Task: estimate the DFT (LDA) result for KRbCd2Ir2Cl12 (C2) (remark: doubtful: it includes the strain energy of another functional's geometry).
Answer: formation energy -1.35 eV/atom

Task: estimate the MACE-MPA-0 (machine-learned potential) result for La6SbBi5 (C2/m).
Answer: formation energy -1.11 eV/atom

Q: What does OFR2 give for Zr2Sn (I4/mcm)?
A: The formation energy is -0.49 eV/atom.

Q: What does DFT-PBEsol give for Al2YLaO6 (P4/mmm)?
A: The formation energy is -3.39 eV/atom.